Simulation summary

Formula, Symmetry, Case, Functional, Formation energy per atom [eV atom⁻¹], lab value
TiIr0.75Pt2.25, No. 221, randomly mixed alloy, DFT-r2SCAN, -0.89, -
Co3MnO8, No. 166, -, r2SCAN+U+rVV10, -1.04, -
HoBiI6, No. 5, -, r2SCAN+rVV10, -1.06, -
Ni0.083As1.917Se3, No. 14, randomly mixed alloy, r2SCAN+rVV10, -0.12, -
Hf0.75Sc0.25CoGe, No. 62, randomly mixed alloy, DFT-r2SCAN, -0.64, -
Nd3S4, No. 220, -, DFT-r2SCAN, -2.33, formation enthalpy -388 kcal/mol (298 K)
MgGe0.625Ti0.375O3, No. 148, randomly mixed alloy, DFT-r2SCAN, -2.67, -
YTa0.25Nb0.75O4, No. 15, randomly mixed alloy, DFT-r2SCAN, -3.49, -
NaCl-type HoS, -, -, DFT-r2SCAN, -2.26, -
LaY3O6, No. 206, -, DFT-r2SCAN, -3.80, -
Cr0.25Cd0.75Se, No. 186, randomly mixed alloy, r2SCAN+rVV10, -0.63, -
Ti0.125Hf0.875O2, No. 14, randomly mixed alloy, DFT-r2SCAN, -3.73, -